Simulation summary

Q: What does QSGW give for BaCaScTaO6 (F-43m)?
A: The computed energy band gap is 6.1 eV.

Task: estimate the HSE12s result for a freestanding sheet of SnPdSe3 (No. 11) (1-layer slab).
Answer: computed energy band gap 0.0 eV

Q: What does r2SCAN meta-GGA give for the (001) surface of Mg5ZnGa6 (Immm) (12.7 Å film)?
A: The computed energy band gap is 0.0 eV.

Task: estimate the r2SCAN meta-GGA result for a (10-10) surface slab of Fe2Ge (thickness ≈ 11 Å).
Answer: computed energy band gap 0.0 eV

Q: What does HSE06 hybrid DFT give for the (110) surface of Ti5Ru3 (P4/mmm) (6.5 Å film)?
A: The computed energy band gap is 0.0 eV.

Task: estimate the HSEsol+SOC result for a (001) surface slab of MgNaRbO2 (thickness ≈ 9 Å, indices referred to the ordered cell, Tl substituted for the outermost Rb).
Answer: computed energy band gap 3.1 eV

Task: estimate the GGA-PBEsol result for AuCoO2 (R-3m) (remark: doubtful: the gap is so narrow that the bands may be crossed or inverted).
Answer: computed energy band gap 0.0 eV

Task: estimate the MVS result for Pb3Sn2Se2Te3 (C2/m).
Answer: computed energy band gap 0.4 eV

Q: What does HSE06 hybrid DFT give for a (1 0 0) slab of AgRhTe4 (No. 10) (film 20.5 angstroms in thickness)?
A: The computed energy band gap is 0.0 eV.

Q: What does r2SCAN meta-GGA give for a (1 0 0) slab of Lu2MgGe2 (No. 127) (film 14.1 angstroms in thickness)?
A: The computed energy band gap is 0.0 eV.

Task: estimate the PBEsol+D3(BJ) result for the (110) surface of CdZnTe2 (Pmc21) (3.8 Å film).
Answer: computed energy band gap 1.9 eV

Task: estimate the WC result for Ga2BaO4 (No. 182).
Answer: computed energy band gap 3.1 eV